{"formula": "Hf3TiSi8", "sg": "C222", "case": "+1% biaxial strain in the (001) plane", "xc": "PET-MAD-S 1.6 (machine-learned potential)", "strain energy per atom [meV/atom]": 2.815, "average in-plane normal stress (+ tensile, − compressive) [GPa]": 2.862}
{"formula": "titanium platinum silicide TiPtSi", "sg": "Pnma", "case": "(010) biaxial strain, ε = -2%", "xc": "PET-MAD-S 1.6 (machine-learned potential)", "strain energy per atom [meV/atom]": 11.69, "average in-plane normal stress (+ tensile, − compressive) [GPa]": -6.773}
{"formula": "BaSrZn2O2S2", "sg": "Amm2", "case": "(001) biaxial strain, ε = -1.5%", "xc": "PET-OMat-S+D3(BJ) (machine-learned potential)", "strain energy per atom [meV/atom]": 3.509, "average in-plane normal stress (+ tensile, − compressive) [GPa]": -2.080}
{"formula": "double perovskite Sr2MgWO6", "sg": "I4/m", "case": "+0.5% uniaxial strain parallel to [001]", "xc": "LDA", "strain energy per atom [meV/atom]": 0.170, "uniaxial stress (+ tensile, − compressive) [GPa]": 1.070}
{"formula": "Ti2ZrMoSi4", "sg": "Pm", "case": "+3.6% uniaxial strain along [100]", "xc": "MACE-MPA-0 (machine-learned potential)", "strain energy per atom [meV/atom]": 13.77, "uniaxial stress (+ tensile, − compressive) [GPa]": 7.871}
{"formula": "hafnium zirconium oxide HfZr3O8", "sg": "P-4m2", "case": "(001) biaxial strain, ε = -0.8%", "xc": "SevenNet-0 (machine-learned potential)", "strain energy per atom [meV/atom]": 2.370, "average in-plane normal stress (+ tensile, − compressive) [GPa]": -4.104}
{"formula": "scandium thallium sulfide ScTlS2", "sg": "P6_3/mmc", "case": "(10-10) biaxial strain, ε = +1%", "xc": "PET-OMAD-S (machine-learned potential)", "strain energy per atom [meV/atom]": 1.515, "average in-plane normal stress (+ tensile, − compressive) [GPa]": 1.090}
{"formula": "TaTiRu3Co3 intermetallic", "sg": "P4mm", "case": "(001) biaxial strain, ε = -3%", "xc": "PET-OMat-S (machine-learned potential)", "strain energy per atom [meV/atom]": 20.32, "average in-plane normal stress (+ tensile, − compressive) [GPa]": -8.993}
{"formula": "β-tin-type InSb", "sg": "I-4m2", "case": "+1.6% biaxial strain in the (001) plane", "xc": "PET-MAD-S 1.6 (machine-learned potential)", "strain energy per atom [meV/atom]": 4.532, "average in-plane normal stress (+ tensile, − compressive) [GPa]": 1.607}
{"formula": "calcium magnesium arsenide CaMg2As2", "sg": "P-3m1", "case": "(0001) biaxial strain, ε = +1.6%", "xc": "PBE", "strain energy per atom [meV/atom]": 4.315, "average in-plane normal stress (+ tensile, − compressive) [GPa]": 1.792}
{"formula": "WCo7 intermetallic", "sg": "Pmm2", "case": "+1.5% (100) biaxial strain, out-of-plane dimension fixed", "xc": "PBE", "remark": "doubtful", "strain energy per atom [meV/atom]": 7.632}
{"formula": "Au", "sg": "Fm-3m", "case": "-0.75% biaxial strain in the (001) plane", "xc": "PET-OMat-S (machine-learned potential)", "strain energy per atom [meV/atom]": 0.129, "average in-plane normal stress (+ tensile, − compressive) [GPa]": -0.171}
{"formula": "tin zirconium oxide SnZrO3", "sg": "R3m", "case": "+1% (0001) biaxial strain, out-of-plane dimension fixed", "xc": "PBEsol", "strain energy per atom [meV/atom]": 2.736, "average in-plane normal stress (+ tensile, − compressive) [GPa]": 3.360}
{"formula": "beta-tridymite SiO2", "case": "+1.6% uniaxial strain parallel to [0001]", "xc": "RPBE", "strain energy per atom [meV/atom]": 2.748, "uniaxial stress (+ tensile, − compressive) [GPa]": 3.092}
{"formula": "hafnium titanium oxide HfTi3O8", "sg": "C2/m", "case": "(001) biaxial strain, ε = +2.4%", "xc": "GFN1-xTB (tight binding)", "strain energy per atom [meV/atom]": 8.302, "average in-plane normal stress (+ tensile, − compressive) [GPa]": 5.700}
{"formula": "CsCl-type RbI", "sg": "Pm-3m", "case": "(001) biaxial strain, ε = +1%", "xc": "PBE", "strain energy per atom [meV/atom]": 0.911, "average in-plane normal stress (+ tensile, − compressive) [GPa]": 0.310}